Task: estimate the MACE-MPA-0 (machine-learned potential) result for WCo4NiSi9 (space group R3m, #160).
Answer: second-order elastic constant C44 69.37 GPa, Poisson's ratio (Hill) 0.333, isotropic aggregate VP 6.746 km s⁻¹, polycrystalline transverse sound velocity 3.375 km s⁻¹ and elastic Debye temperature θD 474.9 K

Q: What does MACE-MPA-0 (machine-learned potential) give for FeNi4Cd3 (space group P4/mmm, #123)?
A: The second-order elastic constant C44 is 73.87 GPa, the Poisson's ratio (Hill) is 0.348, the isotropic aggregate VP is 4.356 km s⁻¹, the polycrystalline transverse sound velocity is 2.105 km s⁻¹ and the elastic Debye temperature θD is 288.8 K.

As measured, LaS (Fm-3m) has a Debye temperature of 276 K (NaCl type, calorimetric, from specific heat at helium temperatures).
Task: estimate the WC result for rock-salt LaS (space group Fm-3m).
Answer: second-order elastic constant C44 22.67 GPa, Poisson's ratio (Hill) 0.296, isotropic aggregate VP 5.055 km s⁻¹, polycrystalline transverse sound velocity 2.720 km s⁻¹ and elastic Debye temperature θD 311.0 K

Task: estimate the PET-MAD-S 1.6 (machine-learned potential) result for Li2MgPbS4 (space group I-4, #82).
Answer: second-order elastic constant C44 26.47 GPa, Poisson's ratio (Hill) 0.298, isotropic aggregate VP 4.205 km s⁻¹, polycrystalline transverse sound velocity 2.257 km s⁻¹ and elastic Debye temperature θD 263.8 K